Computed values

* ZrCu2Si2 (I4/mmm): HSE06 (remark: doubtful: it includes the strain energy of another functional's geometry) formation energy -0.5 eV atom⁻¹
* LiNbS3 (R3c): MACE-MPA-0 (machine-learned potential) formation energy -0.9 eV atom⁻¹
* NbPt (P4/mmm): LDA formation energy -0.7 eV atom⁻¹
* CuIrMoV (Pmmm): GGA-PBEsol formation energy -0.1 eV atom⁻¹